Simulation summary

At the HSE06 on r2SCAN geometries level, an O atom (bonded to 3 In and 1 Zn; 2.98 Å from the defect) at interstitial H (charge +1; as a hydroxyl; nearest metals Zn at 2.2 Å, In at 2.6 Å, In at 2.7 Å, In at 2.7 Å and In at 2.9 Å) in a-In-Zn-O (cation ratio In:Zn = 1:1) (remark: such values missed their lab check; a learned potential made the glass) shows a C_Q(¹⁷O) of 3.66 MHz. According to RPBE on r2SCAN geometries, osmium impurity atoms dissolved in molybdenum phosphide (P-6m2, No. 187) (rich limits set by the pure elements or spontaneous vacancies, ignoring other compounds) (remark: the same calculation in r2SCAN missed its lab check; this route is in doubt) has an equilibrium E_a for Mo-vacancy-assisted diffusion from the ground-state site, Mo-rich of 5.66 eV, a Q (V_P mechanism, equilibrium, Mo-rich, from the most stable site) of 4.69 eV, a Q (V_Mo mechanism, equilibrium, P-rich, from the most stable site) of 4.41 eV and an equilibrium E_a for P-vacancy-assisted diffusion from the ground-state site, P-rich of 8.46 eV. According to DD-PBE0 + transition-state theory with r2SCAN prefactors, F_O in amorphous In-Ga-Zn-O (In:Ga:Zn = 3:1:2) (mean over sites) (remark: a learned potential made the glass; not checked against measurements; a lower hop is often missed; one hop doesn't show how mobile it is) has a log10 Γ for the lowest-barrier hop of F to another site, Γ in s⁻¹, q = +1, 100 °C of -3.5, a log10 Γ for the lowest-barrier hop of F to another site, Γ in s⁻¹, q = +1, 250 °C of 1.0 and a log10 Γ for the lowest-barrier hop of F to another site, Γ in s⁻¹, q = +1, 400 °C of 3.6. At the TASK level, interstitial H in the HfO2/Ge(001) interface region (3.9 Å into the Ge from interface 1, the upper (001) face of Ge against HfO2, bonded to 1 Ge at charge +1, bonded to 1 Ge at charge -1) (remark: one site in one model; one charge is only metastable; includes a wider rearrangement of the stack; not converged with the cell's size; its depth differs with its charge; the same calculation in HSE06 missed its lab check) shows an energy of the +1/0 charge transition level above the valence-band maximum of germanium of 1.92 eV and an energy of the +1/-1 charge transition level above the valence-band maximum of germanium of 1.06 eV. According to r2SCAN+rVV10, yttrium-doped Hf0.5Zr0.5O2 in the polar Pca2_1 phase, Y on 12.5% of cation sites with compensating V_O on 3.12% of O sites (clamped to the polar phase's (111) plane at -2% biaxial strain, in its own lowest orientation, one quasi-random Hf14Zr14Y4O62 cell) has an effective coordination number of O of 3.4 and an average bond length of O of 2.136 Å. At the DD-RSH-CAM level, a Se-on-O substitution in zircon (ZrSiO4) shows a charge-state transition level (3+/4+) referenced to the VBM of 3.11 eV, a charge-state transition level (3+/4+) under the CBM of 4.89 eV, a charge-state transition level (0/3+) referenced to the VBM of 3.12 eV and a charge-state transition level (0/3+) under the CBM of 4.88 eV. According to PBE0-D3(BJ)/SMD//B3LYP-D4, the Si-Si bond-breaking attack of OH⁻(aq) on the Si(SiH3)3-SiH3 cluster model of silicon (3 further explicit waters, etchant at 1 mol/L, associative path) (remark: this method missed its lab check; the change with temperature is unreliable) has a log10 k (Eyring, per bond, k in s⁻¹, 80 °C, 1 M etchant) of 2.1. According to r2SCAN+rVV10 on rev-vdW-DF2 geometries, an ordered monolayer of the phosphonic acid C6H2F5O3P (R-PO(OH)2 → RPO3H* + ½ H2, R = pentafluorophenyl) on clean NiAl(110) surface (2.89 molecules per nm², 1 per cell) (remark: this kind of calculation missed its lab check; such changes were mostly too negative) has a work function shift ΔΦ on coating of -0.51 eV. According to harmonic transition-state theory on rev-vdW-DF2, the reaction N2H4* → 2 NH2* on Ru(10-15) precovered with 1.8 (Cp) per nm² (1.69 nm² cell) (remark: this method missed its lab check on clean surfaces' barriers) has a log10(k_1/s⁻¹), forward step, T = 200 °C of 11.7, a log10(k_1/s⁻¹), forward step, T = 300 °C of 12.0, a log10(k_1/s⁻¹), forward step, T = 400 °C of 12.2 and a log₁₀(k_−1/s⁻¹), reverse step, per site with θ = 1 for each reacting adsorbate, T = 300 °C of -9.7. At the ωB97X-D3(BJ) (ωB97X-V for some structures) level, the gas-phase formation of Ru(CH3O)Cl(CO)3 and HCl from RuCl2(CO)3 and CH3OH by protonolysis shows an entropy change from separated reactants to the transition state on the singlet potential energy surface at 298 K and 1 bar of -166.9 J/(mol K) and a vibrational zero-point component of Δ‡H on the singlet PES referenced to the separated reactants of -6.3 kJ/mol. According to r2SCAN+rVV10, the etch step *TiCl2 + HCl(g) → *TiCl2-Cl + H (on 1 O), where Cl is shared with Ti (HCl splitting its H-Cl bond) on surface-chlorinated rutile-type TiO2(110) with Cl areal densities of 2.6 nm⁻² (terminal) and 2.6 nm⁻² (bridging) (at a site where one Ti atom starts bonded to O at 1.83, O at 1.84, O at 1.96, O at 2.01, Cl at 2.47, Cl at 2.50 Å, 1.15 nm² cell) (remark: includes the strain of a crowded layer; sensitive to the slab's thickness; the saddle covers only a later part of the step) has an interatomic Ti-Cl distance in the activated complex (bond made by the reaction) of 2.85 Å, a chlorine-hydrogen distance in the transition-state geometry, for the bond that breaks of 1.39 Å and a lower bound on the imaginary frequency of the transition state of 305 cm-1. At the r2SCAN ΔSCF on r2SCAN+rVV10 geometries level, a Br atom (no bond to the surface; accepting 2 H bonds from N) of reacted HBr (split into Br (with no bond to the surface) and H (on N)) on SiO2(101) (α-cristobalite, 4.9 NH2 nm⁻²) (coverage 0.61 per nm²) (remark: not checked against measurements; one of several forms of this termination; the surface is metastable, as it has a lower form; other products may be lower) shows a Br 3d5/2 binding energy shift relative to Br bonded to H in gas-phase HBr of -5.92 eV, a Br 3d5/2 CLS in the initial-state approximation, relative to Br bonded to H in isolated HBr molecules of -4.18 eV and a screening contribution to the Br 3d5/2 binding energy shift with respect to Br bound to H in gaseous HBr of -1.74 eV. At the LAK on r2SCAN geometries level, an In atom (bonded to 5 O and 1 H; to 6 O without the defect; 2.10 Å from the defect) at an O vacancy holding one H (charge -1; as H on metal; the missing O was bonded to 2 In and 2 Zn; nearest metals Zn at 1.8 Å, Zn at 1.9 Å, In at 2.1 Å, In at 2.6 Å and Zn at 3.7 Å) in amorphous multicomponent oxide with In, Ga and Zn cations in a mole ratio of 3:1:1 (remark: such values missed their lab check, which had only other elements; a learned potential made the glass; it may ionize in a larger cell; metals trap two of the electrons, and in HSE06 such forms are almost never as stable as charge +1) shows a ¹¹⁵In quadrupole coupling C_Q (eQV_zz/h) of -179 MHz. According to rev-vdW-DF2, the reaction Ir(EtCp)(chd)* → Ir(chd)* + (EtCp)* on Ir(111) precovered with 5.0 O per nm² (1.61 nm² cell, chd: 1,3-cyclohexadiene) (remark: this method missed its lab check on clean surfaces' barriers; an adsorbed state may be short-lived; DFT didn't follow the whole path) has a forward activation barrier from the adsorbed reactant of 0.92 eV. According to ωB97M-V/SMD//B3LYP-D4 with no outer waters, the conversion of [TiO(C6H4O2)(OH)2]²⁻ and C6H6O2 to [Ti(C6H4O2)2(OH)2]²⁻ and H2O in the aqueous phase (ligand, in any protonation state: catecholate) (remark: not checked against measurements, and ωB97M-V/SMD's mean absolute error on binding constants is 9.3 log units) has a logarithm of the equilibrium constant (log_10 K) at 25 °C of 9.2 and a standard Gibbs free energy of reaction at 25 °C of -52.5 kJ/mol. According to PBEsol + SOC + Landauer transport, the bcc W Σ3 (112)[1-10] coherent twin boundary with Sn at the boundary (substituting for W, 8.13 solute atoms per nm²) (remark: the same calculation in r2SCAN missed its lab check on pure metals' clean boundaries; may not be converged) has a change in specific resistance relative to the clean grain boundary of 1.15 fΩ m², a RA product of 2.34 fΩ m², an electron reflection coefficient R (mean) of 64.7 % and an area-normalized Landauer conductance of 0.2762 ×10¹⁵ S/m².